DFT results

compound	space group	system	method	remark	result
indium zinc oxide (amorphous, 2 In per 1 Zn)	-	In atom (with a share of the trapped electrons; neighbours O at 2.12, 2.12 and 2.18 Å; nearest metal In at 2.85 Å; 3.11 Å from the defect) at interstitial H (charge -1; as a hydroxyl; nearest metals Zn at 2.4 Å, In at 2.5 Å, Zn at 2.6 Å, In at 2.8 Å and In at 3.1 Å)	r²SCAN	a learned potential made the glass; metals trap two of the electrons, and in HSE06 such forms are almost never as stable as charge +1; includes a lasting rearrangement of the glass	change in atomic-sphere s occupancy Δn_s (same atom, with the defect minus without) 0.07
indium gallium oxide (amorphous, 1 In per 2 Ga)	-	Ga atom (with a share of the trapped electrons; neighbours O at 1.89, 1.90 and 1.90 Å; nearest metal In at 2.70 Å; 1.47 Å from the defect) at an O vacancy (charge 0; the missing O was bonded to 1 In and 2 Ga; nearest metals Ga at 1.5 Å, In at 1.5 Å, Ga at 2.5 Å, Ga at 3.3 Å and In at 3.4 Å)	r²SCAN	not checked against measurements; a learned potential made the glass; with the core hole its sign may differ	Ga 1s XPS binding energy shift (initial-state approximation) referenced to the mean of all Ga sites in the defect-free film -0.04 eV; initial-state Ga 1s core-level shift (CLS) from the same atom's binding energy in the pristine structure 0.08 eV
Nb substituting for one Ti atom in the outermost layer of the Si/Ti-terminated C54-TiSi2(131) surface	-	axis convention a < b < c	r2SCAN+rVV10 on rescaled rev-vdW-DF2 geometries	the same calculation in rev-vdW-DF2 missed its lab check on pure metals	Nb_Ti defect formation energy with chemical potentials from solid Nb and solid Ti 0.41 eV; segregation energy ΔE_seg referenced to a like site 4.6 Å beneath the surface (negative values favour this site) 0.45 eV
H migration (outward) at ZrSi2(021) (Si termination)	-	axes c < a < b, the most weakly bound atom of an adsorbed layer of 9.8 H atoms/nm² (6 per cell), with the others left on the surface, from its most stable site up to 2.58 Å deep to that on the surface	BEEF-vdW on rescaled rev-vdW-DF2 geometries	not checked against measurements	zero-point-exclusive overall barrier height 0.21 eV
adsorbate-free β-Ga2O3(010)	-	F atom (in F3Si; bonded to Si; one of 2 alike) of reacted SiF4 (split into F3Si (on Ga and O) and F (on Ga)), surface coverage 0.73 nm⁻²	HSE06 ΔSCF on r2SCAN+rVV10 geometries	its lab check passed, but had no case like this; the surface is metastable, as it has a lower form; other products may be lower	F 1s binding energy (referenced to the vacuum level of the adsorbate-free surface, calibrated to one measured line) 693.35 eV
MgCl2 (top)/ZrS2 (bottom) bilayer with antiparallel alignment and AbC BaC stacking	-	stacking sequence read from the bottom up, capital letters denote anions, lattice-matched by strain	HSE06-D3(BJ) on r2SCAN+rVV10 geometries	not checked against measurements; sensitive to the layer spacing, which this method didn't relax	relative energy ΔE (reference: AbC AcB stacking) 9.35 meV per unit cell
amorphous InGaZnO4 with a low mass density of 4.75 g cm⁻³	-	O atom (bonded to 2 In and 2 Zn; 3.38 Å from the defect) at an O vacancy (charge +2; the missing O was bonded to 3 In and 1 Ga; nearest metals In at 2.0 Å, In at 2.2 Å, Ga at 2.4 Å, In at 2.8 Å and Zn at 3.6 Å)	LAK on r2SCAN geometries	such values missed their lab check; a learned potential made the glass; includes a lasting rearrangement of the glass	C_Q (e²qQ/h) of ¹⁷O 3.47 MHz
carbon	Fd-3m, #227	O–O complex (O_C–O_C), charge -1, spin 1/2, about Cs symmetry, nucleus: C with 3 C at 1.46 to 1.47 Å, 4.36 Å from the atom with the most spin	r2SCAN on HSE06 geometries	-	local spin population from Voronoi analysis 0.082 electrons